Computed values

Crystal & Case & Method & Remark & log10 of the net rate per site in s⁻¹ at 150 °C, for this reaction in the absence of competing ones & log10 of the net rate per site in s⁻¹ at 250 °C, for this reaction in the absence of competing ones & log10 of the net rate per site in s⁻¹ at 350 °C, for this reaction in the absence of competing ones \\
\hline
non-crystalline HfO₂ with 6.7 surface OH groups per square nanometer & reaction O-[C3H9Si]* + InMe3 → O-InMe2* + [C3H9Si]Me (InMe3 = trimethylindium) at a full inhibitor layer of (dimethylamino)trimethylsilane (bound by SiMe3(NMe2) + H* → SiC3H9* + C2H7N; 2.5 per nm²), surface cell area 1.19 nm², p = 10 Pa & transition-state theory on HSE06-D3(BJ)//r2SCAN+rVV10 & not checked against measurements; from a constrained structure, not a true saddle; one patch of a glass that a learned potential made; with estimated vibrations & -16.4 & -13.9 & -12.3 \\
Ru(0001) (clean surface) & reaction Hf(NMe2)4 → C8H23HfN4* + H* (by C-H scission; Hf(NMe2)4 = tetrakis(dimethylamido)hafnium) at a full inhibitor layer of benzenethiol (bound by PhSH → C6H5S* + ½ H2; 1.9 per nm²), less one molecule per cell,, surface cell area 1.57 nm², p = 10 Pa & transition-state theory on rev-vdW-DF2//r2SCAN+rVV10 & not checked against measurements; assumes that the H is carried off; with estimated vibrations & 4.1 & 4.1 & 4.0 \\